compound, symmetry, method, result, experimental value
NaRhPdSb, P4/nmm, GGA-PBEsol, D_calc 8.99 g/cm3; N(E_F) 0.38 per eV per atom, -
ordered Mg0.5Zn0.5Te, P3m1, r2SCAN+rVV10, D_calc 4.66 g/cm3; signed distance to the hull of all other phases (positive above) 27 meV atom⁻¹; cohesive energy 2.88 eV atom⁻¹, -
Zr6CBr12, R-3, r²SCAN, D_calc 4.88 g/cm3; signed distance to the hull of all other phases (positive above) 31 meV atom⁻¹; cohesive energy 4.58 eV atom⁻¹, -
ordered K0.5Na0.5P3, P1, r²SCAN, D_calc 1.95 g/cm3; signed distance to the hull of all other phases (positive above) 24 meV atom⁻¹; cohesive energy 3.17 eV atom⁻¹, -
PoO2, Fm-3m, r²SCAN, D_calc 9.85 g/cm3; signed distance to the hull of all other phases (positive above) 71 meV atom⁻¹; cohesive energy 3.60 eV atom⁻¹, density = 8.96 g/cm³
Sn3TeS6, C2, r2SCAN+rVV10, D_calc 4.30 g/cm3; signed distance to the hull of all other phases (positive above) 30 meV atom⁻¹; cohesive energy 3.57 eV atom⁻¹, -
Ni2RhIr2, C2/m, r2SCAN+rVV10, D_calc 15.82 g/cm3; signed distance to the hull of all other phases (positive above) 33 meV atom⁻¹; cohesive energy 6.15 eV atom⁻¹; N(E_F) 1.06 per eV per atom, -
ordered GaSb0.5As0.5, Pmn21, r2SCAN+rVV10, D_calc 5.51 g/cm3; signed distance to the hull of all other phases (positive above) 22 meV atom⁻¹; cohesive energy 3.28 eV atom⁻¹, -